crystal  space group  functional  cell parameter a [Å]  cell length c [Å]  D_calc [g/cc]  mean NN distance [Å]
Hf2NbSb  P4/mmm, tetragonal  r2SCAN meta-GGA  3.632  6.234  11.54  2.995